Computed values

[DFT-LDA] Ba₂AlTaO₆ (barium aluminum tantalate) in Fm3̄m: theoretical smallest direct gap = 3.633 eV
[rev-vdW-DF2] Al₂BaSe₂Te₂ in Cccm, uniaxially strained by +2% along [100], zero transverse strain: theoretical smallest direct gap = 2.406 eV
[DD-RSH-CAM] Ge2ZrTiO8 in Imm2: theoretical smallest direct gap = 4.562 eV
[GGA-PBEsol] CuLiO₄Sr₂ in P4/mmm: theoretical smallest direct gap = 0.686 eV